formula; space group; method; remark; result
AlSiSe; #166; rVV10; -; "hole effective mass mh* harmonically averaged over directions 0.301 m0; arithmetic mean of the Voigt and Reuss shear moduli 22.33 GPa; Hill-averaged Young's modulus 56.41 GPa; stiffness matrix element C11 110.7 GPa; stiffness matrix element C12 30.99 GPa"
CaBaO2; #194; WC; -; hole effective mass mh* harmonically averaged over directions 0.808 m0
MgBa2F6; #139; HLE17; doubtful; hole effective mass mh* harmonically averaged over directions 4.609 m0
Rb6OTe2; Fm-3m; r2SCAN+D3(BJ)-ATM; -; hole effective mass mh* harmonically averaged over directions 0.703 m0
SnBa3Te4; #221; LDA; doubtful; hole effective mass mh* harmonically averaged over directions 0.134 m0
ZnBeSi2P4; #82; WC; -; hole effective mass mh* harmonically averaged over directions 0.294 m0
NbTl2KSe4; #121; vdW-DF-cx; -; hole effective mass mh* harmonically averaged over directions 0.517 m0
BaKSeCl; #123; LDA; doubtful; hole effective mass mh* harmonically averaged over directions 0.429 m0
AgPbTeF; P4/nmm; PBEsol; doubtful; hole effective mass mh* harmonically averaged over directions 0.559 m0
In4Se5S; #6; TPSS; doubtful; hole effective mass mh* harmonically averaged over directions 0.711 m0
Cs2TiSe3; Cmcm; TASK; doubtful; hole effective mass mh* harmonically averaged over directions 0.597 m0
GaIn3Sb4; #115; mTASK; doubtful: the gap is so narrow that the bands may be inverted; hole effective mass mh* harmonically averaged over directions 0.041 m0